DFT results

PBEsol ΔSCF on r2SCAN+rVV10 geometries gives a C atom (in C2H6N; bonded to 3 H and N; C-N 1.45 Å) of the adsorbed product of the step Ta(NMe2)5 → Ta(NMe2)4* + NMe2* on clean (0001) surface of ruthenium (adsorbate coverage of 0.99 per nm²) (remark: its lab check passed, but had no case like this; the product may have lower forms) a C 1s core-electron binding energy (CEBE) from EF on a scale anchored to one measured line of 285.65 eV.

transition-state theory on PBEsol with r2SCAN+rVV10's prefactor predicts that Mo/Cu(110) (single adatom, 3% biaxial compression) (remark: not checked against measurements; the adatom is metastable, as it's lower once it enters or rearranges the surface; the adatom is partly embedded, or the surface buckles under it; the prefactor is assumed, and may be tenfold off; only a scale, as the barrier is under 3 kT) has a rate per path of the adatom exchange mechanism with a surface-layer atom at 25 °C of 1.7e+12 s⁻¹, a rate per path of the adatom exchange mechanism with a surface-layer atom at 100 °C of 2.3e+12 s⁻¹, a rate per path of the adatom exchange mechanism with a surface-layer atom at 250 °C of 3.3e+12 s⁻¹ and a rate per path of the adatom exchange mechanism with a surface-layer atom at 400 °C of 4e+12 s⁻¹.

r2SCAN+rVV10//rev-vdW-DF2 gives the reaction Al(C2H5)2(acac)* → Al(C2H5)2* + acac* on Al-terminated RuAl(100) (acac: acetylacetonate) (remark: the same calculation in rev-vdW-DF2 missed its lab check; only an estimate, as no saddle converged) an activation energy from the adsorbed reactant of 2.32 eV and a saddle-point energy with respect to the gaseous reactant of -0.41 eV.

PBE0-D3(BJ)//ωB97X-D3(BJ) predicts that the gas-phase dissociative electron attachment e⁻ + W(CO)5(NCMe) → W(CO)4(NCMe)⁻ + CO (NCMe: acetonitrile) (remark: not checked against measurements) has a reaction threshold energy from thermochemistry at 0 K of 0.57 eV.

ωB97M-V//r2SCAN+rVV10 predicts that H2O adsorbed on bare monoclinic HfO2(-111) (coverage 0.76 per nm², intact) (remark: at best metastable, as a reacted form is lower in r2SCAN+rVV10) has an energy of adsorption, negative when adsorption is favorable of -1.40 eV.

rev-vdW-DF2 gives the band of the antisymmetric Si-H stretch of SiH3 bonded to Si (one mode per cell) at the reacting site after the step Si2H6(g) → Si2H5* + H* (at an adatom and the nearest rest atom (bare Si and bare Si)) on clean Si(111)-2×2 with adatoms (lateral cell size 1.5 nm²) (remark: not checked against measurements; the product may have lower forms) an infrared intensity per cell for polarization perpendicular to the surface of 52 km/mol.

harmonic transition-state theory on optB88-vdW//rev-vdW-DF2 predicts that *CH3NH2 → *CH2NH2 + *H on NbSi2(10-12) (Si-terminated) (remark: the same calculation in rev-vdW-DF2 missed its lab check on barriers; the surface itself rearranges) has a log10 of the forward rate coefficient in s⁻¹ at 200 °C of -1.2, a log10 of the forward rate coefficient in s⁻¹ at 300 °C of 1.1 and a log10 of the forward rate coefficient in s⁻¹ at 400 °C of 2.8.

rev-vdW-DF2 predicts that the Ge_Rh defect 4.3 Å below the Rh(111) surface has a h_Ge above the clean-surface top atomic plane of -4.35 Å, a displacement Δr of Ge from its nominal lattice site of 0.01 Å, a shortest d(Ge–Rh) of 2.68 Å, a QTAIM charge of Ge of 0.49 e and a maximum host-atom displacement of 0.03 Å.

r2SCAN+rVV10 gives the reaction Si-O + HBr → Si-Br + H-O of one molecule with one Si-O bond in organosilicate glass (SiCOH) with 25% of its bridges as Si-CH2-Si (Si32C16O48H32 model) (molecule alongside, prior to cleavage of one 1.64 Å bond selected for a low saddle-point energy, between the attacked Si (bonded to 3 O, 1 C) and the leaving O (bonded to 2 Si, bond angle 135°)) (remark: the glass is a bond-switching model) a Bader charge on the attacked Si atom of 3.15 e, a Bader charge on the leaving O atom of -1.64 e, a partial charge (Bader) on the molecule's Br of -0.20 e and a partial charge (Bader) on the transferred H of 0.21 e.

r2SCAN+rVV10 predicts that the reaction As2(g) → As2* (adsorption of a growth species) on clean (2×2)-reconstructed GaAs(111)B surface (1.66 nm² slab cell) (remark: not checked against measurements; a bond of the slab itself opens) has an adsorption energy Ead (more negative means stronger binding) of -1.12 eV.

PBEsol ΔSCF on r2SCAN geometries predicts that an oxygen–silicon defect pair (O_i–Si_In) in bixbyite In2O3 (Ia-3) (charge -1, on the In site with 6 O at 2.13 to 2.23 Å, atom: O with 1 Si at 1.63 Å and 3 In at 2.15 to 2.37 Å, part of the defect) (remark: such values missed their lab check) has an O 1s XPS chemical shift relative to the defect-free host of -0.07 eV.

DFT-r2SCAN gives an O atom (neighbours Ga at 1.81 Å (which has 4 O), Ga at 1.86 Å (5 O), Ga at 2.29 Å (4 O); 2.44 Å from the defect) at interstitial H (charge -1; as H on metal; nearest metals Zn at 1.7 Å, Ga at 1.7 Å, Zn at 3.1 Å, Ga at 3.2 Å and Zn at 3.2 Å) in amorphous Ga-Zn oxide (Ga:Zn = 5:1) (remark: not checked against measurements; a learned potential made the glass; usually not the lowest form at this charge; includes a lasting rearrangement of the glass; without the cell's charged background, about 0.2 eV higher per unit of positive charge; with the core hole its sign may differ) an initial-state oxygen 1s core-electron binding energy minus its mean value in the film without defects of -0.44 eV and an initial-state ΔBE(O 1s) vs. the same atom without the defect of -0.87 eV.